Simulation summary

When La3AlS (Pm-3m) is calculated with hybrid DFT (HSE06), the E_form is -0.9 eV/atom. When GaAg8 (I4/mmm) is calculated with WC, the D(E) averaged from about 0.2 eV below to about 0.2 eV above EF is 0.282 states/eV per atom. We ran r2SCAN+SOC on Li2AgCl3 (Immm) and found that its volume is 19 A^3/atom. When GeSi7C2 (R3m) ((0001) in-plane biaxial strain of -3%) is calculated with GFN1-xTB (tight binding), the D(E) averaged from about 0.2 eV below to about 0.2 eV above EF is 0.123 states/eV per atom, the energy relative to the unstrained structure is 20.05 meV/atom and the mean in-plane stress σ∥ (positive = tensile) is -5.857 GPa. We ran DFT (PBEsol) on CuZrGe (P4/nmm) and found that its elastic stiffness constant C33 is 248.0 GPa, its elastic stiffness constant C44 is 80.18 GPa, its direction-averaged Drude plasma frequency is 4.470 eV, its ħω_p,ab is 4.625 eV, its Drude plasma frequency for light polarized along c is 4.142 eV and its mean ρ0 × λ over crystal directions is 14.37 10⁻¹⁶ Ω m². We ran hybrid DFT (HSE06) on ZnCu2SiS2Te2 (C2) and found that its E_form is -0.5 eV/atom. We ran DFT (PBEsol) on Ge2SO3 (P21) and found that its E_form is -1.3 eV/atom. When SnCdCu2SeTe3 (Cm) is calculated with DFT (r2SCAN) (remark: without LO-TO splitting), the highest-frequency Γ mode without LO–TO splitting is 203 cm⁻¹. When AlCoSi (F-43m) is calculated with DFT (LDA), the elastic stiffness constant C44 is 63.19 GPa, the ν_VRH is 0.334, the longitudinal sound velocity vl (polycrystalline) is 7.133 km s⁻¹, the vt (polycrystal) is 3.564 km s⁻¹ and the θD from elastic constants is 504.9 K. When Fe2NaIO6 (R3) is calculated with hybrid DFT (HSE06), the volume is 12 A^3/atom. We ran DFT (PBEsol) on VMoN2 (P312) and found that its electrical resistivity at 300 K is 23 μΩ cm. When Cs5F4I (C2/m) is calculated with r2SCAN+D4, the conduction-band effective mass is 0.47 m_e.